Q: What does r2SCAN+rVV10 give for Ag at the Sn position in Ti₃SnO₇ (No. 11) (on 1 of 4 sublattice sites) (remark: doubtful)?
A: The total magnetization of the cell is 1 Bohr magnetons.

Q: What does optB88-vdW give for Ga at the Cd position in CdCuAgSiTe₄ (No. 82) (on 1 of 5 sublattice sites) (remark: doubtful)?
A: The total magnetization of the cell is 0.215 Bohr magnetons and the largest on-site spin moment is 0.037 Bohr magnetons.

Q: What does DFT-r2SCAN give for N at the O position (site 3 of 3) in V₂BeO₆ (No. 5) (dopant: N, 8.33%)?
A: The total magnetization of the cell is 1 Bohr magnetons and the largest on-site spin moment is 0.672 Bohr magnetons.

Task: estimate the TPSS result for a neutral Ta vacancy in TaSe2H (R3m) (28-atom cell) (remark: doubtful).
Answer: total magnetization of the cell 0.018 Bohr magnetons and largest on-site spin moment 0.229 Bohr magnetons

Task: estimate the DFT-PBEsol result for Sn at the Ti position in InTiSc₂O (No. 123) (on 1 of 6 sublattice sites).
Answer: total magnetization of the cell 0.075 Bohr magnetons

Task: estimate the DFT-PBEsol result for a neutral As vacancy in Al3P2As (P3m1) (24-atom cell) (remark: doubtful: the moment doesn't fit the electron count, so bands are partly filled on this k-mesh).
Answer: total magnetization of the cell 0.706 Bohr magnetons and largest on-site spin moment 0.045 Bohr magnetons

Q: What does DFT-r2SCAN give for Mo at the Ru position in Pd₇Ru (No. 225) (on 1 of 4 sublattice sites) (remark: doubtful: a missing or small moment may come from starting with too little spin, or none)?
A: The total magnetization of the cell is 0.004 Bohr magnetons and the largest on-site spin moment is 0.000 Bohr magnetons.

Task: estimate the DFT (LDA) result for B substituting for Si in CdSiN2 (I-42d) (1 in 8) (remark: doubtful: the moment doesn't fit the electron count, so bands are partly filled on this k-mesh).
Answer: total magnetization of the cell 0.648 Bohr magnetons and largest on-site spin moment 0.060 Bohr magnetons

Q: What does DFT-r2SCAN give for a neutral Ga vacancy defect (site 2 of 2) in AlGa₆As₇ (No. 146) (42-atom supercell) (remark: doubtful)?
A: The total magnetization of the cell is 0.000 Bohr magnetons and the largest on-site spin moment is 0.000 Bohr magnetons.

Q: What does DFT (LDA) give for Bi at the Si position in high-pressure clinoenstatite (magnesium metasilicate) (No. 15) (on 1 of 8 sublattice sites)?
A: The total magnetization of the cell is 0.999 Bohr magnetons and the largest on-site spin moment is 0.199 Bohr magnetons.

Q: What does DFT-PBEsol give for Zn at the Ga position in GaLa₂N₃ (No. 15) (on 1 of 4 sublattice sites) (remark: doubtful)?
A: The total magnetization of the cell is 0.421 Bohr magnetons and the largest on-site spin moment is 0.054 Bohr magnetons.

Q: What does r2SCAN+rVV10 give for Cu substituting for W in WO3 (Pm-3m) (1 in 8)?
A: The total magnetization of the cell is 5 Bohr magnetons and the largest on-site spin moment is 1.156 Bohr magnetons.